First-principles data

Crystal, Method, Result
"Os(0001) on top of Ge(111), fit 2", r2SCAN+rVV10, shortest distance across the interface 2.46 Å; interfacial dipole 0.581 eV
"P42/mnm MgF2(110) on Fd-3m Ge(100), fit 2", r2SCAN+rVV10 with HSE06 band edges, valence band offset (MgF2 relative to Ge) -6.56 eV; conduction band offset (MgF2 relative to Ge) 2.41 eV